1. Fe2RhCo (P4/mmm), +3.38% shear strain between [100] and [001]: DFT-r2SCAN electronic DOS in a window of about ±0.2 eV centered on the Fermi energy 0.472 states/eV per atom, average Fermi velocity 4.206 10⁵ m/s, spin polarisation of the electronic states near the Fermi level -48.31 %, maximum site-projected spin moment 3.333 Bohr magnetons
2. CdKSb (P4/nmm, tetragonal): r2SCAN+SOC computed band-gap energy 0.00 eV
3. Ba₂InO₆Ta (P4/mmm, tetragonal), biaxial ε∥ = -0.5%, (110) plane: LAK computed smallest valence-to-conduction band gap at the same k-point 2.528 eV
4. CaN₂RbSc (P4̄m2, tetragonal): DFT-PBE (remark: without LO-TO splitting) top zone-centre optical mode 528 cm^-1
5. 2H-MoTe₂: DFT (LDA) lowest ω_opt(Γ) (< 0 if imaginary) 29.15 cm^-1
6. Li2TaNbO6 (R3), +0.75% biaxial strain in the (11-20) plane: DFT-PBE electron band mass 1.12 mₑ
7. AlCuGeSe₄ (I4̄, tetragonal), biaxial ε∥ = -2%, (100) plane: vdW-DF-C09 electron band mass 0.50 mₑ
8. AlGa₂InO₆ (R3, rhombohedral), -3% uniaxial strain parallel to [11̄00]: DFT-PBEsol unit-cell edge length c 13.75 angstrom, mass density 6.236 g/cm3, mean nearest-neighbor separation 1.920 angstrom, shortest In nearest-neighbour distance 2.066 angstrom, largest In–ligand distance in the first coordination shell 2.278 angstrom, mean transverse strain ε_trans 0.993 %
9. AgF₂I₂Y (R3m, rhombohedral): PBE+D3(BJ) (remark: without LO-TO splitting) top zone-centre optical mode 569 cm^-1
10. As₂CdPb (P4̄m2, tetragonal): DFT-PBE (remark: doubtful) electronic DOS in a window of about ±0.2 eV centered on the Fermi energy 0.169 states/eV per atom
11. Gd3Pd4As2P2 (Pmmm): PBE+U net spin moment 1.97 μ_B/atom
12. AlIn₃N₇Sc₃ (Cm, monoclinic): DFT-HSE06 computed band-gap energy 2.43 eV
13. rock-salt PbTe, -1.2% uniaxial strain parallel to [001]: DFT-PBEsol mass density 8.462 g/cm3, mean nearest-neighbor separation 3.176 angstrom, shortest Pb nearest-neighbour distance 3.176 angstrom, largest Pb–ligand distance in the first coordination shell 3.216 angstrom, mean transverse strain ε_trans 0.039 % [experiment: unstrained PbTe (Fm-3m): density 8.16 g/cm³ (given as specific gravity)]
14. Cu₅In₃O₄ (C2, monoclinic): SevenNet-l3i5 (machine-learned potential) lowest ω_opt(Γ) (< 0 if imaginary) -42.77 cm^-1
15. HfNiSi2 (Pmma), at 6 GPa: DFT-PBE largest Si–ligand distance in the first coordination shell 2.732 angstrom, change in cell volume -4.067 %
16. CaSi₂ (Pnma, orthorhombic): HSE06@PBE computed smallest valence-to-conduction band gap at the same k-point 0.949 eV
17. A-type O₃Y₂ (P3̄m1, trigonal): PBE+SOC computed smallest valence-to-conduction band gap at the same k-point 4.680 eV [experiment: O3Y2 (Ia-3): band gap 5.6 eV (approximate value)]
18. Mo₂PdPt₃ (Pmm2, orthorhombic), biaxial ε∥ = -1%, (001) plane: PET-MAD-S 1.6 (machine-learned potential) V/N 14.9 Å³ per atom
19. S₂SeZn₃ (P3m1, trigonal), biaxial ε∥ = +3%, (0001) plane: DFT-r2SCAN lattice parameter a 3.990 angstrom, unit-cell edge length c 18.66 angstrom, mass density 4.378 g/cm3, mean nearest-neighbor separation 2.371 angstrom, shortest Se nearest-neighbour distance 2.447 angstrom, largest Se–ligand distance in the first coordination shell 2.456 angstrom
20. NbTi2Si6 (C222): DFT-PBEsol electronic DOS in a window of about ±0.2 eV centered on the Fermi energy 0.308 states/eV per atom
21. As₂Cl₁₂Cs₄Mn (R3̄m, rhombohedral), +0.75% uniaxial strain parallel to [11̄00]: DFT-PBEsol net spin moment 0.26 μ_B/atom
22. AlB₂GaSb₄ (Pmm2, orthorhombic): rVV10 lowest ω_opt(Γ) (< 0 if imaginary) -228.9 cm^-1
23. L12 Cu₃Pd: DFT-PBE formation enthalpy -0.10 eV/atom
24. ScInO3 (Cm): HSE03 computed smallest valence-to-conduction band gap at the same k-point 3.866 eV